Relaxed structures from a DFT study of a Si vacancy near the interface of SiO2 on Si(111)

They can include metastable forms and reference structures, such as a clean host or a free molecule. Learned potentials proposed many of the starting structures, and made any amorphous part.

A periodic cell (H6O85Si181, charge -4), relaxed in r2SCAN:
272
Lattice="11.5491 0 0 0 13.3358 0 -0.2515 0.7446 30.4363" pbc="T T T"
Si 9.544 3.618 0.582
Si 7.617 0.198 0.673
Si 11.439 0.28 0.722
Si 1.859 10.266 0.75
Si 5.615 10.326 0.728
Si 9.591 10.252 0.698
Si 3.781 0.382 0.808
Si 1.956 3.449 0.77
Si 5.671 3.592 0.841
Si 0.039 6.891 0.758
Si 3.77 6.926 0.772
Si 7.62 6.847 0.874
Si 7.649 2.457 1.417
Si 7.599 9.158 1.381
Si 11.461 2.502 1.465
Si 1.91 5.712 1.514
Si 9.617 5.797 1.504
Si 11.498 9.125 1.509
Si 1.852 12.514 1.458
Si 5.68 12.519 1.528
Si 9.546 12.462 1.497
Si 5.674 5.804 1.619
Si 3.764 9.144 1.556
Si 3.82 2.491 1.779
Si 7.664 2.464 3.813
Si 11.479 2.484 3.848
Si 7.637 9.142 3.788
Si 1.861 12.493 3.837
Si 1.896 5.758 3.885
Si 9.606 5.78 3.867
Si 3.796 9.131 3.903
Si 11.492 9.126 3.863
Si 5.704 12.489 3.884
Si 9.558 12.469 3.854
Si 5.729 5.788 3.958
Si 3.802 2.475 4.071
Si 9.567 1.356 4.637
Si 1.871 7.997 4.634
Si 9.559 8.018 4.619
Si 7.636 11.347 4.622
Si 11.491 11.356 4.624
Si 1.835 1.352 4.689
Si 5.761 1.357 4.694
Si -0.037 4.68 4.685
Si 7.691 4.666 4.675
Si 5.741 8.027 4.662
Si 3.78 11.369 4.65
Si 3.812 4.704 4.764
Si 5.757 1.35 7.042
Si 9.583 1.383 6.996
Si -0.047 4.646 7.034
Si 1.88 8 6.992
Si 5.766 8.005 7.025
Si 9.585 8.006 6.995
Si 7.651 11.348 6.989
Si -0.052 11.364 6.986
Si 3.794 11.365 7.014
Si 1.828 1.358 7.05
Si 7.792 4.612 7.059
Si 3.829 4.67 7.097
Si 7.676 0.23 7.794
Si 11.451 0.225 7.822
Si 3.788 0.259 7.794
Si 5.803 3.581 7.803
Si -0.036 6.886 7.785
Si 3.82 6.912 7.79
Si 7.687 6.857 7.807
Si 1.858 10.231 7.756
Si 5.729 10.24 7.78
Si 9.577 10.234 7.772
Si 1.883 3.585 7.852
Si 9.693 3.502 8.022
Si -0.02 6.907 10.15
Si 3.83 6.919 10.136
Si 5.734 10.241 10.138
Si 9.563 10.239 10.144
Si 1.829 10.312 10.111
Si 3.744 0.291 10.165
Si 11.297 0.496 10.163
Si 1.628 3.537 10.194
Si 5.85 3.52 10.151
Si 7.774 6.787 10.181
Si 7.622 13.581 10.15
Si 10.421 3.042 10.498
Si 3.764 2.574 10.832
Si 1.716 12.576 10.825
Si 7.923 2.468 10.853
Si 9.736 5.563 10.874
Si 1.916 5.77 10.873
Si 5.76 5.762 10.886
Si -0.063 9.131 10.924
Si 7.669 9.07 10.899
Si 3.771 9.165 10.859
Si 5.686 12.478 10.91
Si 9.527 12.463 10.923
Si 11.285 2.58 12.926
Si 7.647 2.444 13.192
Si 3.758 2.537 13.182
Si 1.864 5.807 13.242
Si 9.608 5.843 13.203
Si 3.755 9.169 13.2
Si 1.786 12.502 13.175
Si 5.7 5.786 13.251
Si -0.1 9.142 13.305
Si 7.637 9.166 13.263
Si 5.686 12.499 13.277
Si 9.485 12.514 13.305
Si 1.722 1.467 13.683
Si 7.687 4.688 13.904
Si 5.688 8.043 13.925
Si 5.681 1.427 13.976
Si -0.068 4.674 14.001
Si 1.864 8.029 14.026
Si 3.728 11.39 13.979
Si 11.412 11.389 14.03
Si 9.57 1.423 14.093
Si 3.762 4.724 14.14
Si 9.508 8.016 14.112
Si 7.577 11.363 14.153
Si 1.838 1.399 15.99
Si 7.692 4.667 16.226
Si 5.681 8.053 16.248
Si 5.687 1.421 16.324
Si 3.711 11.368 16.334
Si -0.022 4.714 16.355
Si 1.878 8.045 16.387
Si 11.362 11.374 16.393
Si 9.579 1.409 16.496
Si 9.466 7.964 16.514
Si 3.769 4.735 16.592
Si 7.531 11.341 16.583
Si 3.719 13.634 16.926
Si 0.046 13.634 17.031
Si 1.81 3.459 17.117
Si 5.795 3.646 17.13
Si 7.44 6.799 17.142
Si -0.05 6.935 17.148
Si 1.751 10.284 17.072
Si 9.612 3.68 17.222
Si 5.534 10.175 17.249
Si 7.579 13.653 17.154
Si 3.844 7.048 17.288
Si 9.479 10.182 17.291
H 3.61 13.703 18.403
O 0.565 13.773 18.62
O 1.579 2.974 18.715
O 6.909 6.478 18.716
O 1.645 10.317 18.722
O 7.383 0.518 18.8
O 6.131 3.872 18.759
O 9.728 3.909 18.882
O 4.129 7.437 18.913
O 5.227 9.863 18.885
O 9.551 9.991 18.964
Si 1.215 1.617 19.508
Si 0.145 6.839 19.466
Si 6.557 5.172 19.627
Si 4.527 8.73 19.833
H 1.174 5.855 19.885
O 10.232 6.298 20.041
O 0.586 8.293 20.124
Si 1.608 9.563 20.132
O 7.947 11.679 20.145
Si 8.016 13.288 20.146
Si 9.512 4.839 20.191
O 2.531 1.065 20.287
O 9.541 13.777 20.326
Si 8.898 10.394 20.375
O 7.918 4.906 20.471
O 3.133 9.19 20.528
O 0.137 1.911 20.687
O 5.308 5.371 20.67
O 5.523 8.498 21.132
O 7.994 9.241 21.062
O 1.115 10.648 21.227
Si 10.647 0.902 21.398
O 7.221 13.84 21.415
O 10.141 4.19 21.524
O 10.041 10.737 21.454
O 4.768 1.408 21.56
Si 3.166 1.462 21.7
O -0.141 12.917 21.936
Si 6.705 9.161 22.037
Si -0.116 11.303 22.014
O 2.71 2.96 22.138
Si 5.19 5.511 22.27
Si 6.042 0.897 22.396
O 10.016 1.787 22.615
O 1.396 6.847 22.6
O 6.309 10.63 22.607
O 6.637 6.087 22.683
O 3.946 6.449 22.765
Si 10.422 3.351 22.854
O 2.665 13.778 22.869
H 0.631 7.303 22.954
O 5.106 4.11 23.082
O 0.413 3.426 23.26
O 5.593 12.992 23.302
O 6.606 2.023 23.393
O 7.088 8.406 23.448
Si 1.98 3.393 23.523
Si 2.558 6.356 23.616
O 0.018 10.861 23.556
Si 6.054 11.575 23.886
Si 7.017 6.893 24.014
O 9.669 4.001 24.116
O 2.436 4.818 24.066
Si 5.981 3.285 24.157
Si 2.28 0.716 24.426
O 8.423 6.332 24.625
O 2.349 2.309 24.666
O 0.761 13.607 24.692
O 7.207 4.077 24.818
O 4.83 11.065 24.804
O 7.348 11.754 24.858
H 9.874 13.084 24.877
O 2.39 7.155 25.025
Si 0.732 10.594 24.967
O 2.312 10.897 24.952
Si 8.639 4.766 25.069
O 5.794 6.619 25.065
O 0.603 9.029 25.292
O 5.013 2.848 25.371
O 3.32 13.261 25.378
Si 3.561 11.673 25.602
Si 11.115 13.067 25.648
Si 1.484 7.946 26.11
O 0.024 11.554 26.058
Si 7.553 11.986 26.457
O 9.1 4.666 26.612
Si 5.733 6.261 26.655
O 7.532 13.555 26.83
Si 5.073 3.239 26.945
O 8.954 11.305 26.899
O 5.785 4.695 27.036
O 0.351 7.139 26.961
O 10.944 13.976 26.954
O 7.054 6.999 27.168
O 2.486 8.603 27.196
O 3.775 11.444 27.187
O 4.363 6.799 27.283
O 6.369 11.272 27.259
O 3.614 3.302 27.596
O 5.905 2.106 27.722
O 8.463 2.438 27.778
O 10.925 3.154 27.792
O 10.638 9.373 27.79
O 1.557 1.768 27.927
Si 9.415 3.723 27.904
Si 7.306 1.353 27.972
Si 3.774 8.089 28.047
O 4.918 9.223 27.997
Si 5.035 10.832 28.023
Si -0.042 1.664 28.067
O 9.479 7.052 28.092
Si 10.919 7.788 28.097
Si 9.314 10.271 28.099
O 8.07 9.232 28.201
Si 7.978 7.622 28.309
Si 2.68 2.623 28.727
O 9.217 4.441 29.335
O 7.335 0.73 29.449
O 11.065 1.085 29.497
O 0.03 7.609 29.542
O 3.396 7.707 29.545
O 9.459 11.092 29.467
O 5.085 11.335 29.535
O 3.512 1.561 29.625
O 1.977 3.808 29.591
O 7.28 7.238 29.686
H 1.633 10.962 29.69
H 5.25 4.36 29.792

A periodic cell (H6O85Si181, charge -4), relaxed in r2SCAN:
272
Lattice="11.5491 0 0 0 13.3358 0 -0.2515 0.7446 30.4363" pbc="T T T"
Si 9.535 3.623 0.579
Si 7.611 0.206 0.673
Si 11.431 0.289 0.72
Si 1.848 10.275 0.743
Si 5.604 10.332 0.715
Si 9.581 10.264 0.692
Si 3.775 0.39 0.805
Si 1.947 3.456 0.767
Si 5.668 3.598 0.842
Si 0.026 6.896 0.751
Si 3.752 6.93 0.757
Si 7.611 6.85 0.868
Si 7.644 2.464 1.429
Si 7.587 9.165 1.376
Si 11.449 2.512 1.473
Si 1.894 5.721 1.52
Si 9.605 5.803 1.512
Si 3.749 9.149 1.548
Si 11.484 9.134 1.509
Si 1.841 12.523 1.462
Si 5.671 12.524 1.529
Si 9.537 12.473 1.509
Si 5.652 5.817 1.612
Si 3.81 2.5 1.781
Si 7.653 2.478 3.83
Si 7.616 9.155 3.788
Si 1.841 12.503 3.844
Si 11.453 2.501 3.864
Si 1.855 5.758 3.896
Si 9.581 5.784 3.878
Si 3.772 9.144 3.898
Si 11.47 9.139 3.867
Si 5.689 12.501 3.889
Si 9.543 12.501 3.874
Si 5.694 5.803 3.95
Si 3.786 2.485 4.074
Si 1.844 8.006 4.644
Si 9.532 8.028 4.629
Si 7.62 11.363 4.635
Si 11.468 11.372 4.64
Si 1.812 1.368 4.698
Si 5.743 1.37 4.712
Si 9.548 1.381 4.702
Si 7.645 4.689 4.686
Si 11.474 4.689 4.738
Si 5.711 8.046 4.665
Si 3.757 11.381 4.66
Si 3.775 4.718 4.771
Si 1.84 8.011 7.004
Si 5.731 8.028 7.027
Si 9.547 8.017 7.007
Si 3.768 11.382 7.025
Si 7.63 11.377 7.002
Si 11.467 11.39 7.004
Si 1.812 1.371 7.061
Si 5.743 1.371 7.06
Si 9.548 1.493 7.08
Si 7.768 4.623 7.063
Si 11.374 4.633 7.1
Si 3.782 4.682 7.103
Si 3.775 0.276 7.805
Si 7.668 0.257 7.815
Si 11.421 0.265 7.83
Si 1.815 3.605 7.84
Si 5.764 3.608 7.811
Si 3.783 6.927 7.795
Si 7.637 6.875 7.808
Si 11.472 6.889 7.798
Si 1.831 10.244 7.767
Si 9.55 10.248 7.781
Si 5.705 10.261 7.788
Si 9.561 3.58 8.287
Si 3.791 6.895 10.145
Si 1.826 10.254 10.125
Si 5.712 10.274 10.15
Si 3.769 0.291 10.178
Si 7.637 0.344 10.172
Si 11.425 0.377 10.194
Si 1.719 3.524 10.193
Si 5.854 3.513 10.162
Si 7.729 6.855 10.183
Si 11.407 6.875 10.164
Si 9.55 10.268 10.154
Si 8.028 2.628 10.716
Si 11.008 2.719 10.673
Si 9.588 5.459 10.737
Si 3.796 2.569 10.85
Si 1.837 5.781 10.876
Si 5.733 5.766 10.876
Si 3.769 9.139 10.863
Si 7.633 9.116 10.9
Si 11.456 9.108 10.922
Si 1.798 12.493 10.86
Si 5.72 12.507 10.914
Si 9.523 12.497 10.928
Si 11.42 2.501 13.044
Si 7.678 2.459 13.083
Si 9.584 5.822 13.092
Si 3.808 2.526 13.2
Si 1.86 5.794 13.242
Si 5.706 5.776 13.244
Si 3.763 9.152 13.207
Si 1.824 12.461 13.209
Si -0.11 9.128 13.304
Si 7.643 9.16 13.267
Si 5.702 12.496 13.284
Si 9.5 12.503 13.307
Si 1.829 1.407 13.776
Si 7.694 4.673 13.884
Si 5.696 8.028 13.929
Si 5.744 1.429 13.964
Si -0.09 4.681 13.967
Si 1.86 8.017 14.014
Si 3.759 11.364 14.008
Si 11.422 11.372 14.036
Si 9.568 1.418 14.056
Si 3.767 4.72 14.14
Si 9.508 7.971 14.091
Si 7.59 11.355 14.16
Si 1.905 1.359 16.068
Si 7.693 4.658 16.212
Si 5.716 1.415 16.314
Si -0.032 4.7 16.33
Si 5.69 8.042 16.253
Si 1.888 8.031 16.373
Si 3.73 11.349 16.365
Si 11.37 11.366 16.4
Si 9.6 1.407 16.464
Si 9.463 7.957 16.503
Si 3.77 4.728 16.595
Si 7.548 11.336 16.593
Si 0.06 13.628 17.04
Si 3.784 13.606 16.992
Si 1.807 3.455 17.122
Si 5.799 3.637 17.128
Si 7.447 6.785 17.143
Si -0.048 6.929 17.126
Si 1.753 10.262 17.07
Si 7.604 13.653 17.145
Si 9.606 3.669 17.213
Si 3.85 7.043 17.292
Si 5.555 10.16 17.262
Si 9.491 10.17 17.3
H 3.735 13.644 18.475
O 0.54 13.782 18.641
O 1.539 2.996 18.723
O 6.905 6.468 18.716
O 1.596 10.239 18.721
O 7.42 0.536 18.79
O 6.121 3.864 18.76
O 9.718 3.88 18.877
O 4.115 7.441 18.923
O 5.248 9.854 18.9
O 9.572 9.978 18.976
Si 0.14 6.782 19.441
Si 1.198 1.632 19.517
Si 6.551 5.162 19.627
Si 4.539 8.726 19.842
H 1.14 5.761 19.858
O 10.222 6.27 20.015
Si 1.613 9.528 20.145
O 7.948 11.678 20.12
Si 8.024 13.288 20.141
Si 9.502 4.811 20.186
O 0.685 8.171 20.201
O 2.528 1.09 20.277
O 9.546 13.769 20.348
Si 8.895 10.395 20.374
O 7.91 4.888 20.47
O 3.147 9.2 20.546
O 0.135 1.916 20.71
O 5.303 5.37 20.671
O 5.525 8.488 21.145
O 7.987 9.243 21.057
O 1.085 10.601 21.229
Si 10.654 0.894 21.416
O 7.21 13.83 21.402
O 10.131 4.167 21.52
O 10.021 10.75 21.467
O 4.763 1.413 21.55
Si 3.162 1.478 21.693
H 1.387 7.216 21.82
O -0.12 12.906 21.928
Si 6.708 9.161 22.043
Si -0.126 11.291 22.022
O 2.713 2.975 22.136
Si 5.186 5.522 22.271
Si 6.037 0.9 22.385
O 10.024 1.774 22.636
O 6.309 10.633 22.603
O 6.635 6.097 22.679
O 1.298 6.811 22.689
O 3.94 6.464 22.754
Si 10.424 3.345 22.858
O 2.66 13.79 22.859
O 5.1 4.124 23.089
O 0.415 3.425 23.261
O 5.59 12.998 23.297
O 6.601 2.031 23.378
Si 1.981 3.403 23.524
O 7.091 8.411 23.454
Si 2.543 6.36 23.604
O 0.008 10.875 23.567
Si 6.051 11.581 23.881
Si 7.019 6.896 24.013
O 9.668 3.994 24.119
O 2.436 4.826 24.073
Si 5.98 3.289 24.152
Si 2.279 0.725 24.418
O 8.419 6.331 24.629
O 2.356 2.316 24.663
O 0.758 13.623 24.686
O 7.208 4.075 24.815
O 4.827 11.069 24.798
O 2.308 10.903 24.942
O 7.344 11.76 24.855
H 9.872 13.09 24.878
O 2.395 7.16 25.015
Si 0.725 10.599 24.973
Si 8.64 4.766 25.066
O 5.793 6.622 25.061
O 0.589 9.046 25.319
O 5.018 2.845 25.37
O 3.317 13.265 25.369
Si 3.555 11.676 25.591
Si 11.116 13.079 25.644
Si 1.475 7.943 26.091
O 0.03 11.572 26.064
Si 7.548 11.984 26.454
O 9.094 4.664 26.612
Si 5.731 6.266 26.651
O 7.526 13.552 26.835
Si 5.077 3.243 26.941
O 8.948 11.301 26.897
O 5.788 4.699 27.034
O 0.351 7.136 26.96
O 10.941 13.991 26.95
O 7.049 7.01 27.165
O 2.481 8.6 27.183
O 3.77 11.447 27.178
O 4.363 6.798 27.285
O 6.364 11.265 27.253
O 3.618 3.307 27.596
O 5.908 2.113 27.725
O 8.469 2.431 27.786
O 10.925 3.164 27.803
O 10.635 9.376 27.795
O 1.556 1.775 27.927
Si 9.411 3.726 27.904
Si 7.306 1.353 27.973
Si 3.762 8.089 28.036
O 4.905 9.226 28.004
Si 5.026 10.833 28.015
Si -0.043 1.671 28.065
O 9.477 7.054 28.086
Si 10.918 7.788 28.088
Si 9.312 10.273 28.1
O 8.069 9.235 28.221
Si 7.977 7.623 28.307
Si 2.68 2.63 28.723
O 9.205 4.446 29.335
O 7.33 0.73 29.452
O 11.067 1.087 29.497
O 0.022 7.611 29.54
O 3.372 7.707 29.534
O 9.458 11.105 29.465
O 5.078 11.346 29.526
O 3.51 1.566 29.624
O 1.975 3.811 29.591
O 7.279 7.228 29.684
H 1.619 10.974 29.683
H 5.255 4.355 29.792

A periodic cell (H6O85Si181, charge -3, net moment 1 μB), relaxed in r2SCAN:
272
Lattice="11.5491 0 0 0 13.3358 0 -0.2515 0.7446 30.4363" pbc="T T T"
Si 9.54 3.616 0.594
Si 7.617 0.214 0.697
Si 11.434 0.295 0.736
Si 1.848 10.274 0.734
Si 5.609 10.337 0.705
Si 9.585 10.274 0.701
Si 3.781 0.391 0.808
Si 1.947 3.453 0.788
Si 0.021 6.886 0.766
Si 3.752 6.911 0.782
Si 5.685 3.595 0.867
Si 7.618 6.84 0.881
Si 7.592 9.163 1.364
Si 7.658 2.467 1.472
Si 11.449 2.513 1.509
Si 9.607 5.789 1.543
Si 3.753 9.147 1.527
Si 11.485 9.131 1.503
Si 1.846 12.522 1.458
Si 5.675 12.524 1.533
Si 9.541 12.485 1.536
Si 1.881 5.713 1.551
Si 5.667 5.809 1.644
Si 3.818 2.499 1.788
Si 7.622 9.153 3.774
Si 1.843 12.503 3.837
Si 7.67 2.485 3.878
Si 11.444 2.507 3.907
Si 1.828 5.743 3.931
Si 9.584 5.768 3.917
Si 3.774 9.142 3.876
Si 11.47 9.136 3.858
Si 5.693 12.501 3.889
Si 9.547 12.53 3.909
Si 5.724 5.792 3.987
Si 3.79 2.485 4.079
Si 1.847 8.007 4.628
Si 5.712 8.049 4.647
Si 9.534 8.024 4.622
Si 3.758 11.378 4.647
Si 7.626 11.36 4.622
Si 11.47 11.369 4.626
Si 1.815 1.368 4.696
Si 5.748 1.37 4.713
Si 9.552 1.405 4.802
Si 3.777 4.724 4.752
Si 7.673 4.676 4.791
Si 11.451 4.674 4.839
Si 1.852 8.02 6.98
Si 5.724 8.039 7.002
Si 9.549 8.015 6.998
Si 3.77 11.386 7.01
Si 7.63 11.359 6.982
Si 11.476 11.374 6.982
Si 1.814 1.371 7.055
Si 5.748 1.371 7.057
Si 3.784 4.691 7.07
Si 9.547 1.556 7.215
Si 7.834 4.591 7.204
Si 11.309 4.607 7.237
Si 1.841 10.244 7.749
Si 7.675 0.235 7.778
Si 11.42 0.244 7.792
Si 3.778 0.279 7.788
Si 1.825 3.621 7.792
Si 5.756 3.623 7.765
Si -0.058 6.897 7.765
Si 3.785 6.93 7.77
Si 7.621 6.882 7.773
Si 9.556 10.244 7.761
Si 5.701 10.261 7.769
Si 9.566 3.573 8.909
Si 7.617 0.269 10.121
Si 11.464 0.278 10.142
Si 1.829 3.561 10.131
Si 5.767 3.559 10.102
Si 3.787 6.911 10.118
Si 7.675 6.917 10.133
Si 11.453 6.93 10.118
Si 1.837 10.245 10.104
Si 5.706 10.264 10.127
Si 9.557 10.271 10.131
Si 3.779 0.272 10.156
Si 7.836 2.554 10.634
Si 11.275 2.587 10.623
Si 9.577 5.618 10.656
Si 3.808 2.532 10.868
Si 1.846 5.803 10.872
Si 5.719 5.791 10.87
Si -0.083 9.135 10.926
Si 3.77 9.14 10.861
Si 7.635 9.147 10.898
Si 1.835 12.464 10.869
Si 5.71 12.48 10.915
Si 9.526 12.492 10.924
Si 7.701 2.485 13.034
Si 11.421 2.515 13.019
Si 9.584 5.807 13.046
Si 3.816 2.53 13.206
Si 1.871 5.81 13.235
Si 5.7 5.789 13.232
Si 3.766 9.157 13.203
Si 1.831 12.452 13.21
Si -0.102 9.132 13.301
Si 7.646 9.168 13.257
Si 5.709 12.493 13.278
Si 9.506 12.497 13.298
Si 1.833 1.403 13.749
Si 5.766 1.433 13.93
Si -0.082 4.694 13.936
Si 7.691 4.685 13.857
Si 5.699 8.038 13.923
Si 9.571 1.418 14.021
Si 1.867 8.03 14.027
Si 3.769 11.366 14.011
Si 11.425 11.372 14.041
Si 3.77 4.726 14.137
Si 9.512 7.967 14.056
Si 7.595 11.358 14.158
Si 1.901 1.367 16.043
Si 7.7 4.664 16.187
Si 5.69 8.046 16.244
Si 5.739 1.426 16.284
Si -0.032 4.706 16.3
Si 9.604 1.421 16.433
Si 1.884 8.041 16.388
Si 3.738 11.356 16.361
Si 11.373 11.368 16.402
Si 9.473 7.947 16.473
Si 3.772 4.731 16.588
Si 7.549 11.336 16.584
Si 3.794 13.623 16.947
Si 0.062 13.633 17.022
Si 1.805 3.458 17.104
Si 5.808 3.645 17.109
Si 7.452 6.79 17.122
Si -0.048 6.92 17.124
Si 1.764 10.281 17.084
Si 7.616 13.653 17.129
Si 9.612 3.679 17.195
Si 3.853 7.045 17.287
Si 5.556 10.16 17.262
Si 9.489 10.164 17.281
H 3.742 13.707 18.427
O 0.534 0.463 18.619
O 1.525 3.002 18.701
O 6.138 3.87 18.735
O 6.921 6.464 18.692
O 1.645 10.316 18.729
O 7.447 0.539 18.771
O 9.734 3.896 18.854
O 4.144 7.427 18.908
O 5.251 9.846 18.892
O 9.547 9.962 18.948
Si 0.157 6.814 19.448
Si 1.195 1.64 19.508
Si 6.564 5.164 19.615
Si 4.54 8.716 19.838
H 1.196 5.833 19.851
O 10.25 6.268 20.028
O 0.597 8.27 20.093
Si 1.612 9.545 20.133
O 7.958 11.681 20.109
Si 8.03 13.291 20.135
Si 9.52 4.814 20.178
O 2.532 1.099 20.254
O 9.551 13.775 20.348
O 7.926 4.892 20.449
Si 8.899 10.39 20.358
O 3.14 9.175 20.518
O 0.139 1.912 20.706
O 5.321 5.365 20.662
O 7.993 9.241 21.048
O 5.53 8.483 21.137
O 1.114 10.614 21.237
Si 10.659 0.892 21.42
O 10.044 10.738 21.431
O 7.203 13.838 21.384
O 4.759 1.406 21.544
O 10.13 4.156 21.512
Si 3.158 1.473 21.682
O -0.123 12.902 21.934
Si 6.715 9.153 22.037
Si -0.116 11.287 22.014
O 2.71 2.971 22.126
Si 5.197 5.505 22.266
Si 6.032 0.89 22.38
O 10.035 1.772 22.642
O 1.409 6.848 22.592
O 6.321 10.622 22.604
O 6.645 6.078 22.681
O 3.954 6.446 22.76
O 2.645 13.785 22.843
Si 10.427 3.344 22.858
H 0.625 7.266 22.953
O 5.109 4.103 23.076
O 0.419 3.448 23.252
O 5.587 12.979 23.278
O 6.592 2.008 23.39
O 7.104 8.396 23.443
Si 1.986 3.399 23.517
Si 2.567 6.357 23.616
O -0.001 10.847 23.557
Si 6.052 11.571 23.879
Si 7.024 6.885 24.012
O 9.675 4 24.118
O 2.449 4.819 24.069
Si 5.978 3.276 24.155
Si 2.274 0.713 24.406
O 8.424 6.323 24.634
O 2.35 2.305 24.651
O 0.756 13.607 24.687
O 7.211 4.062 24.812
O 4.824 11.056 24.788
O 2.302 10.889 24.94
O 7.339 11.762 24.859
H 9.867 13.097 24.9
O 2.385 7.157 25.025
Si 0.72 10.588 24.967
Si 8.638 4.755 25.072
O 5.799 6.619 25.063
O 0.592 9.026 25.305
O 5.011 2.859 25.379
O 3.317 13.252 25.35
Si 3.554 11.664 25.583
Si 11.117 13.07 25.655
Si 1.476 7.941 26.114
O 0.02 11.553 26.058
Si 7.539 11.966 26.463
O 9.089 4.654 26.62
Si 5.734 6.275 26.655
O 8.941 11.283 26.906
O 7.506 13.528 26.868
Si 5.081 3.255 26.951
O 5.799 4.71 27.041
O 0.344 7.134 26.969
O 10.963 13.971 26.972
O 7.037 7.042 27.175
O 2.473 8.593 27.211
O 6.358 11.219 27.241
O 3.768 11.436 27.17
O 4.358 6.805 27.279
O 3.625 3.326 27.615
O 5.912 2.121 27.729
O 8.478 2.414 27.781
O 10.928 3.159 27.797
O 10.635 9.372 27.818
O 1.565 1.781 27.938
Si 9.413 3.713 27.91
Si 7.303 1.35 27.986
Si 5.018 10.828 28.021
Si -0.034 1.672 28.075
O 9.469 7.048 28.084
Si 10.91 7.781 28.102
Si 3.754 8.072 28.066
O 4.881 9.222 28.066
Si 9.314 10.275 28.123
Si 7.974 7.622 28.326
O 8.075 9.235 28.28
Si 2.685 2.639 28.735
O 9.209 4.422 29.349
O 7.33 0.754 29.476
O 11.072 1.109 29.515
O 9.469 11.13 29.475
O 5.088 11.379 29.52
O 3.52 1.575 29.631
O 1.969 3.809 29.612
O 0.009 7.587 29.554
O 3.37 7.648 29.557
O 7.291 7.198 29.702
H 1.609 10.979 29.674
H 5.29 4.35 29.816
